Task: estimate the PBE0-D3(BJ)/SMD//B3LYP-D4 result for Ga-As bond breaking by HF(aq) in GaAs modeled as a Ga(OH)2(H2O)-AsH2 cluster (pathway with the entering group first bound to the metal, at 1 M etchant with 2 more explicit waters) (remark: this method missed its lab check; the metal has fewer neighbors than in many solids, so may react far more easily than its film; the metal may hold too few waters; ωB97M-V's barriers on metals are below measured ones).
Answer: Gibbs energy barrier at 25 °C (largest rise from the reactants or any minimum reached first) 67.8 kJ/mol and log10 of the Eyring rate per bond in s⁻¹ (25 °C, 1 mol/L of etchant) 0.9

Q: What does r²SCAN on HSE06 geometries give for F on N's site next to Mn on Ga's site in wurtzite GaN (P63mc) (charge +1, spin 5/2, about Cs symmetry, nucleus: Ga with 4 N at 1.90 to 1.97 Å, 3.2 Å from the atom with the most spin, mean of 2 alike) (remark: the sign means little, as η is near 1)?
A: The quadrupole coupling eQVzz/h of ⁶⁹Ga is 11.3 MHz.

Task: estimate the ωB97M-V/SMD//B3LYP-D4 result for Si–Si oxidation in SiF3–Si(OH)3 (Si cluster model) by CH3COOOH(aq) (explicit solvation by 3 extra waters, 1 molar etchant, oxidation in more than one elementary step) (remark: this method missed its lab check; the change with temperature is unreliable).
Answer: Gibbs energy barrier at 80 °C (largest rise from the reactants or any minimum reached first) 47.0 kJ/mol and log10 of the Eyring rate per bond in s⁻¹ (80 °C, 1 mol/L of etchant) 5.9

Task: estimate the LAK on r²SCAN geometries result for an In atom (bonded to 6 O; 3.08 Å from the defect) at interstitial H (charge +1; as a hydroxyl; nearest metals Zn at 2.4 Å, In at 2.6 Å, In at 2.7 Å, In at 3.0 Å and In at 3.1 Å) in amorphous In-Zn mixed oxide with a molar In-to-Zn ratio of 5:1 (remark: such values missed their lab check, which had only other elements; a learned potential made the glass).
Answer: quadrupole coupling C_Q of ¹¹⁵In -299 MHz

Task: estimate the rev-vdW-DF2//r²SCAN+rVV10 result for the reaction Cl* + H* → HCl(g) (recombinative desorption) at the two atoms of one dimer (Ga-Cl and As-H) on otherwise clean GaAs(001)-c(4×4)α (the dimer is the middle one of its block, 1.28 nm² cell) (remark: r2SCAN+rVV10 missed its lab check on barriers).
Answer: activation barrier 0.96 eV, reverse barrier (from the adsorbed products) 0.29 eV and overall barrier (largest rise from any state to a later one, desorption included) 0.96 eV

Task: estimate the optB88-vdW//rev-vdW-DF2 result for the reaction Ni(acac)2* → Ni(CH3C(O)CHC(CH2)O)(acac)* + H* on Ni/Si-terminated NiSi(111) precovered with 2.6 H per nm² (1.54 nm² cell, acac: acetylacetonate) (remark: the same calculation in rev-vdW-DF2 missed its lab check on clean surfaces' barriers; it binds differently on the clean surface).
Answer: energy of the transition state less that on the clean surface, both relative to the gas 0.79 eV

Task: estimate the rev-vdW-DF2 result for CHC* dissociation into CH* and C* on Ir(100) (remark: not checked against measurements).
Answer: reaction energy (each species adsorbed separately) -0.58 eV

Q: What does r2SCAN give for Li on Hf's site in monoclinic HfO2 (P21/c) (charge -1, C1 symmetry, atom: the defect's O, with 1 O, 1 Li and 1 Hf as neighbours)?
A: The single-atom (Einstein) wavenumber (stiffest axis, with all other atoms held) is 629 cm-1, the single-atom (Einstein) wavenumber (middle axis, with all other atoms held) is 396 cm-1 and the single-atom (Einstein) wavenumber (softest axis, with all other atoms held) is 262 cm-1.

Task: estimate the r²SCAN on r²SCAN+rVV10 geometries result for MoSe2 (2H polytype, P63/mmc) containing 3.2×10²⁰ Br atoms per cm³ on 1% of its Se lattice sites (layered bulk, neutral dopants in a periodic supercell, undoped r2SCAN+rVV10 lattice parameters, without SOC) (remark: not checked against measurements).
Answer: magnetic moment per dopant 0.37 μB, magnetic moment on Br 0.01 μB and magnetic moment on Br's neighbors 0.27 μB

Task: estimate the HISS + one-dimensional multiphonon theory with HSE06 coupling result for Sn incorporated on the Al sublattice (Sn_Al) in alpha-alumina (R-3c) (total magnetization (μB): 1 for q = 0, 0 for q = -1) (remark: one charge is never the lowest (negative U); such values missed their lab check badly, and real capture can be far faster).
Answer: direct multiphonon capture cross-section at 300 K (electron capture at charge 0) 3.9e-16 cm²

Q: What does rev-vdW-DF2//r²SCAN+rVV10 give for the reaction Ga* + 3 iPrOH(g) → Ga vacancy holding 3 H + Ga(OiPr)3(g) at a top Ga atom (originally bonded to 3 O) on clean β-Ga2O3(010) (1.37 nm^2 surface supercell) (remark: r2SCAN+rVV10 missed its lab check on which materials etch; the surface is metastable, as it has a lower form)?
A: The overall reaction energy per atom removed is -2.02 eV.

Q: What does r²SCAN with a full core hole give for an O atom (neighbours Zn at 1.95 Å (which has 5 O), Zn at 1.97 Å (4 O), Zn at 2.09 Å (4 O), In at 2.12 Å (5 O)) in amorphous indium gallium zinc oxide with an atomic ratio of In:Ga:Zn = 1:4:1 (quenched structure 4, no defects, broadening of 1 eV, energy axis shifted so the ZnO peak matches experiment) (remark: such values missed their lab check; a learned potential made the glass)?
A: The onset of the O K-edge absorption (where the cross-section reaches 0.25 Mb) is 531.93 eV, the centroid of the O K-edge absorption (over 528 to 548 eV) is 538.79 eV, the peak energy of the O K-edge absorption (1st of 4 peaks) is 534.0 eV, the peak energy of the O K-edge absorption (2nd of 4 peaks) is 537.8 eV, the peak energy of the O K-edge absorption (3rd of 4 peaks) is 540.8 eV and the peak energy of the O K-edge absorption (4th of 4 peaks) is 542.5 eV.